Calculations on a suspended 5-cation-layer-thick membrane cut parallel to the (011) plane of polar orthorhombic HfO₂ (Pmn2_1) (hkl for a 3.4 × 5.1 × 3.8 Å cell, 1 × (F⁻ added on the + face, O → F on the − face) per 43 Å² cell) with r2SCAN+rVV10 (remark: not checked against measurements; it may have no barrier to the lower form; only metastable) yield an effective coordination number (ECoN) of cation layer 1 from the positive polar face of 5.9, an effective coordination number (ECoN) of cation layer 2 from the positive polar face of 6.5, an effective coordination number (ECoN) of cation layer 3 from the positive polar face of 6.7, an effective coordination number (ECoN) of cation layer 4 from the positive polar face of 6.8 and an effective coordination number (ECoN) of cation layer 5 from the positive polar face of 6.2.

With r2SCAN+rVV10, we obtain for a freestanding (1̄11)-oriented monoclinic ZrO₂ (P21/c) thin film with a thickness of 6 cation layers (zero adsorbate coverage) (remark: not checked against measurements) an ECN of cation layer 1 from each surface, averaged over the two sides of 5.8, an ECN of cation layer 2 from each surface, averaged over the two sides of 6.8 and an ECN of cation layer 3 from each surface, averaged over the two sides of 6.7.

With r2SCAN+rVV10, we obtain for a freestanding (111)-oriented monoclinic Hf₀.₅Zr₀.₅O₂ (P21/c) thin film with a thickness of 5 cation layers (Hf/Zr alternating plane by plane, after adsorption of 4 HF per side per 49 Å² cell) (remark: not checked against measurements; sensitive to the arrangement of H) a cation layer 1 effective coordination number (layers numbered from the higher-vacuum-level side) of 6.6, a cation layer 2 effective coordination number (layers numbered from the higher-vacuum-level side) of 6.7, a cation layer 3 effective coordination number (layers numbered from the higher-vacuum-level side) of 6.7, a cation layer 4 effective coordination number (layers numbered from the higher-vacuum-level side) of 6.7 and a cation layer 5 effective coordination number (layers numbered from the higher-vacuum-level side) of 6.6.